Computed values

LDA run on Ti2Ni (space group Fd-3m), Nb substituting for Ni, 1 in 8 finished: density of states N(E) averaged over approximately E_F ± 0.4 eV = 1.241 states/eV per atom
PBEsol run on AgAu₄Ge₃La₂ (space group P4̄m2), neutral germanium vacancy (5-fold site), 30-atom cell finished: density of states N(E) averaged over approximately E_F ± 0.4 eV = 0.472 states/eV per atom
MS-B86bl run on β-W (remark: doubtful: the average over energy may be far from the value at the Fermi level itself, and can even change the other way) finished: density of states N(E) averaged over approximately E_F ± 0.4 eV = 0.412 states/eV per atom
r2SCAN run on Al₄Ge₂LaNi (space group R3̄m), neutral germanium vacancy, 32-atom cell finished: density of states N(E) averaged over approximately E_F ± 0.4 eV = 0.259 states/eV per atom